{"compound": "LaRuCrSi2", "space_group": "I-4m2", "method": "PET-OMat-S (machine-learned potential)", "modulus of rigidity (Hill average) [GPa]": 63.18, "aggregate Young's modulus Y (VRH) [GPa]": 159.4, "single-crystal elastic constant C11 [GPa]": 190.1, "single-crystal elastic constant C12 [GPa]": 73.11, "single-crystal elastic constant C13 [GPa]": 83.74, "single-crystal elastic constant C33 [GPa]": 144.9}
{"compound": "rhombohedral Ga₃AlBAs₅", "space_group": "No. 160", "system": "on the lattice of Ga3AlBP5", "method": "PET-OMat-S (machine-learned potential)", "modulus of rigidity (Hill average) [GPa]": 35.49, "aggregate Young's modulus Y (VRH) [GPa]": 96.87, "single-crystal elastic constant C11 [GPa]": 173.7, "single-crystal elastic constant C12 [GPa]": 88.14, "single-crystal elastic constant C13 [GPa]": 82.47, "single-crystal elastic constant C33 [GPa]": 226.2}
{"compound": "orthorhombic Mn₅PtPdNi₃", "space_group": "No. 38", "method": "PET-OMat-S (machine-learned potential)", "modulus of rigidity (Hill average) [GPa]": 48.20, "aggregate Young's modulus Y (VRH) [GPa]": 129.6, "Poisson's ratio from the Hill-averaged bulk and shear moduli": 0.345, "polycrystalline longitudinal sound velocity [km/s]": 4.682, "polycrystalline transverse sound velocity [km/s]": 2.280, "elastic-constant Debye temperature TD [K]": 320.5}
{"compound": "hexagonal YCdAl", "space_group": "No. 194", "method": "PET-OMat-S (machine-learned potential)", "modulus of rigidity (Hill average) [GPa]": 45.06, "aggregate Young's modulus Y (VRH) [GPa]": 109.8, "single-crystal elastic constant C11 [GPa]": 138.1, "single-crystal elastic constant C12 [GPa]": 37.68, "single-crystal elastic constant C13 [GPa]": 39.74, "single-crystal elastic constant C33 [GPa]": 86.17}
{"compound": "monoclinic Sc₂In₂Al₃As₇", "space_group": "No. 8", "method": "PET-OMat-S (machine-learned potential)", "modulus of rigidity (Hill average) [GPa]": 30.64, "aggregate Young's modulus Y (VRH) [GPa]": 80.23, "Poisson's ratio from the Hill-averaged bulk and shear moduli": 0.309, "polycrystalline longitudinal sound velocity [km/s]": 4.595, "polycrystalline transverse sound velocity [km/s]": 2.414, "elastic-constant Debye temperature TD [K]": 292.0}
{"compound": "tetragonal Ti₁₀Zn₈GaGe", "space_group": "No. 139", "method": "PET-MAD-S 1.6 (machine-learned potential)", "modulus of rigidity (Hill average) [GPa]": 46.41, "aggregate Young's modulus Y (VRH) [GPa]": 121.9, "single-crystal elastic constant C11 [GPa]": 151.2, "single-crystal elastic constant C12 [GPa]": 65.10, "single-crystal elastic constant C13 [GPa]": 100.1, "single-crystal elastic constant C33 [GPa]": 156.4}
{"compound": "monoclinic Zr₈Co₂N", "space_group": "No. 12", "method": "SevenNet-0 (machine-learned potential)", "modulus of rigidity (Hill average) [GPa]": 22.86, "aggregate Young's modulus Y (VRH) [GPa]": 64.02, "Poisson's ratio from the Hill-averaged bulk and shear moduli": 0.400, "polycrystalline longitudinal sound velocity [km/s]": 4.477, "polycrystalline transverse sound velocity [km/s]": 1.825, "elastic-constant Debye temperature TD [K]": 230.7}
{"compound": "tetragonal LaRu₂GeSi", "space_group": "No. 107", "method": "PET-MAD-S 1.6 (machine-learned potential)", "modulus of rigidity (Hill average) [GPa]": 43.85, "aggregate Young's modulus Y (VRH) [GPa]": 113.6, "single-crystal elastic constant C11 [GPa]": 178.2, "single-crystal elastic constant C12 [GPa]": 92.11, "single-crystal elastic constant C13 [GPa]": 69.77, "single-crystal elastic constant C33 [GPa]": 88.67}
{"compound": "tetragonal ordered Mg₀.₅Cd₀.₅SiAs₂", "space_group": "No. 82", "method": "MACE-MPA-0 (machine-learned potential)", "modulus of rigidity (Hill average) [GPa]": 24.42, "aggregate Young's modulus Y (VRH) [GPa]": 65.35, "single-crystal elastic constant C11 [GPa]": 101.3, "single-crystal elastic constant C12 [GPa]": 62.36, "single-crystal elastic constant C13 [GPa]": 56.66, "single-crystal elastic constant C33 [GPa]": 70.07}
{"compound": "orthorhombic Ba₂IrCuAl₄", "space_group": "No. 38", "method": "PET-OMat-S (machine-learned potential)", "modulus of rigidity (Hill average) [GPa]": 26.46, "aggregate Young's modulus Y (VRH) [GPa]": 67.55, "Poisson's ratio from the Hill-averaged bulk and shear moduli": 0.276, "polycrystalline longitudinal sound velocity [km/s]": 3.946, "polycrystalline transverse sound velocity [km/s]": 2.194, "elastic-constant Debye temperature TD [K]": 251.8}
{"compound": "trigonal CdHgZn₄S₆", "space_group": "No. 156", "method": "MACE-MPA-0+D3(BJ) (machine-learned potential)", "modulus of rigidity (Hill average) [GPa]": 20.80, "aggregate Young's modulus Y (VRH) [GPa]": 56.65, "single-crystal elastic constant C11 [GPa]": 97.26, "single-crystal elastic constant C12 [GPa]": 55.11, "single-crystal elastic constant C13 [GPa]": 45.47, "single-crystal elastic constant C33 [GPa]": 131.7}
{"compound": "tetragonal Pt₄Rh", "space_group": "No. 87", "method": "SevenNet-l3i5 (machine-learned potential)", "modulus of rigidity (Hill average) [GPa]": 62.91, "aggregate Young's modulus Y (VRH) [GPa]": 173.5, "single-crystal elastic constant C11 [GPa]": 308.1, "single-crystal elastic constant C12 [GPa]": 195.1, "single-crystal elastic constant C13 [GPa]": 212.8, "single-crystal elastic constant C33 [GPa]": 288.1}
{"compound": "tetragonal ordered W₀.₆Mo₀.₄Ru", "space_group": "No. 123", "method": "MACE-MPA-0 (machine-learned potential)", "modulus of rigidity (Hill average) [GPa]": 110.5, "aggregate Young's modulus Y (VRH) [GPa]": 292.5, "single-crystal elastic constant C11 [GPa]": 476.0, "single-crystal elastic constant C12 [GPa]": 153.6, "single-crystal elastic constant C13 [GPa]": 208.2, "single-crystal elastic constant C33 [GPa]": 399.6}
{"compound": "tetragonal ZrMnPd₆", "space_group": "No. 123", "method": "PBEsol", "modulus of rigidity (Hill average) [GPa]": 75.78, "aggregate Young's modulus Y (VRH) [GPa]": 200.2, "single-crystal elastic constant C11 [GPa]": 246.4, "single-crystal elastic constant C12 [GPa]": 153.1, "single-crystal elastic constant C13 [GPa]": 157.9, "single-crystal elastic constant C33 [GPa]": 245.0}
{"compound": "hcp Al", "space_group": "No. 194", "measured": "Al (fcc, Fm-3m): shear modulus 25 GPa (298 K), Young's modulus 70.6 GPa (293 K)", "method": "MACE-MPA-0 (machine-learned potential)", "modulus of rigidity (Hill average) [GPa]": 18.82, "aggregate Young's modulus Y (VRH) [GPa]": 52.19, "single-crystal elastic constant C11 [GPa]": 118.5, "single-crystal elastic constant C12 [GPa]": 68.37, "single-crystal elastic constant C13 [GPa]": 52.70, "single-crystal elastic constant C33 [GPa]": 108.8}
{"compound": "cubic CsRbLaRuO₆", "space_group": "No. 216", "method": "MACE-MPA-0 (machine-learned potential)", "modulus of rigidity (Hill average) [GPa]": 39.84, "aggregate Young's modulus Y (VRH) [GPa]": 104.7, "single-crystal elastic constant C11 [GPa]": 163.4, "single-crystal elastic constant C12 [GPa]": 58.67, "single-crystal elastic constant C44 [GPa]": 33.14, "Poisson's ratio from the Hill-averaged bulk and shear moduli": 0.314}